Calculated properties

- SnMgAsP (I212121), wavelength: 470, thickness: 500, diameter: 20, bias: 1.2, gap: HSE06, bands: semilocal: HSE06, with r²SCAN's spin-orbit correction calculated photodiode band gap 1.62 eV
- Cs4Cu2Cd5S8 (Pnc2): r²SCAN bulk elastic modulus 24 GPa
- cobalt tungsten telluride CoWTe4 (P21/m): r²SCAN+rVV10 bulk elastic modulus 45 GPa
- yttrium aluminum nitride YAl2N3 (Cmc21): an optimally tuned hybrid (PBE-based) tuned SR EXX fraction 25.2 %, Wannier spread Ω of the orbital used for tuning 1.69 Å²
- InGaN2 (I-42d): r²SCAN bulk elastic modulus 166 GPa
- PtNiSe2Br2 (P-3m1): r²SCAN+rVV10 volumetric mass density 6.88 g/cc, E_hull (compound itself excluded from the hull) 9 meV per atom, cohesion energy 3.79 eV per atom
- GaSiTe (R-3m): HSE06 with spin-orbit coupling where it matters, over all directions effective mass of electrons 0.25 m₀
- Ga4GeO4 (I-4): r²SCAN volumetric mass density 4.91 g/cc, E_hull (compound itself excluded from the hull) 236 meV per atom, cohesion energy 4.29 eV per atom
- Cs-Ni-Pb compound CsNiPb4 (I4/mcm): r²SCAN volumetric mass density 8.35 g/cc, E_hull (compound itself excluded from the hull) 91 meV per atom, cohesion energy 2.86 eV per atom, density of states at the Fermi level 0.80 per eV per atom
- WMgHoLiN4 (Pc): GGA-PBEsol modulus of elasticity in shear 41 GPa, Young's modulus of elasticity 109 GPa
- Cd3Te2S (Cc): HSE Nv*K* for holes (HSE06) 1.0, HSE06 hole effective mass along the lightest direction 0.32 m₀, maximum effective mass of holes over all directions with the HSE06 hybrid functional 1.10 m₀, smallest HSE06 direct gap between the top two valence bands near the band edge 0.08 eV, assured hole complexity factor calculated with the HSE06 hybrid functional 1.0, assured m*_DOS,h (HSE06) 0.55 m₀
- tantalum beryllium boride TaBeB (I41md), (101)-oriented surface: r²SCAN specific surface energy 3.8 J/m2
- La-Cu-Bi compound La3Cu3Bi4 (I-43d), temperature: 900, bands: hse06, carriers: holes, doping: 19: AMSET without the carriers' screening of phonons (r²SCAN's bands fitted to HSE06's, with spin-orbit coupling) p-type carrier mobility at 900 K computed with AMSET 62 cm² V⁻¹ s⁻¹, hole mobility μh at 900 K along the second-highest-mobility axis (AMSET) 62 cm² V⁻¹ s⁻¹, relative contribution of polar optical phonons to hole scattering in the pure crystal at 900 K 94 %, 1/τ_POP (holes, pure crystal, 900 K) 32.7 per ps, μp from AMSET at 900 K and 10¹⁹ holes/cm³ 60 cm² V⁻¹ s⁻¹, p-type conductivity at p = 10¹⁹ cm⁻³ and 900 K (AMSET) 484 S/cm
- AlZr3Hf2Si2N (C2/c): r²SCAN atomic volume 17 Å³/atom
- HgIn2Te4 (P-42c), temperature: 600, bands: hse06, carriers: holes, doping: 19: phonons at Γ and the response to a field (r²SCAN+rVV10) total (electronic + ionic) dielectric constant passed to AMSET 14.4, effective polar phonon frequency in energy units 13 meV
- scandium indium sulfide ScInS2 (R-3m): r²SCAN+rVV10 formation enthalpy -1.5 eV per atom
- Mo5Ge2As2 (C2/m): GGA-PBEsol total magnetic moment per atom 0.0 Bohr magnetons per atom
- strontium magnesium silicide Sr3Mg6Si5 (P63/m), (11-20)-oriented surface: r²SCAN ionization energy 2.5 eV
- Ba-Pd compound Ba2Pd (I41/amd), wavelength: 633, thickness: 10: PBEsol, for the best-conducting or the mean polarisation (remark: above a zero of ε1 at 0.65 eV that is too damped to count) lowest plasmon energy ħω_p (highest-conductivity or averaged polarization) 6.24 eV
- LiGe3N4 (Pbca): Meep, on r²SCAN+rVV10 with the gap of HSE06 193 nm extinction ratio as a wire-grid polarizer 34.5 dB, wire-grid transmittance T at λ = 193 nm 21 %
- Zr3Ca2C2O3 (R-3m): r²SCAN total magnetic moment per atom 0.0 Bohr magnetons per atom
- LiNbO3-type zinc metagermanate (R3c), carriers: electrons: a thermal average over PBEsol's bands (fitted to HSE06's) conduction-band conductivity mass m*σ based on HSE06 band energies 0.275 m₀
- titanium tantalum sulfide Ti3TaS4 (P-6m2): r²SCAN modulus of elasticity in shear 113 GPa, Young's modulus of elasticity 275 GPa
- Lu3GeS2 (C2/c): r²SCAN ratio of the second-largest to the largest principal plasma energy 0.99, planar-surface αs 58 %, T_vis (daylight, 10 nm thick film) 50 %, localised surface plasmon Q factor (−ε1/ε2) for 633 nm light 0.00, R(633 nm) 30 %, reflectivity difference ΔR between polarisations at λ = 633 nm 1 points